amorphous SiO<sub>2</sub> with 4.1 OH per 100 Å² of surface, bis(cyclopentadienyl)dihydridomolybdenum adsorbed on a full inhibitor layer of bis(dimethylamino)dimethylsilane (bound by SiMe2(NMe2)2 + H* → SiC4H12N* + C2H7N; 2.1 per nm²), 1.45 nm² cell / optB88-vdW//r²SCAN+rVV10 (remark: not checked against measurements; one patch of a glass that a learned potential made; the slab has a lower form) / molecular adsorption energy (negative if bound) -1.09 eV